Simulation summary

When a Zn atom (bonded to 4 O at 1.87 to 2.14 Å) in a-InGaZnO4 (defect-free, quenched sample 3) is calculated with LAK on r2SCAN geometries (remark: such values missed their lab check; a learned potential made the glass), the quadrupole coupling C_Q of ⁶⁷Zn is -26.2 MHz.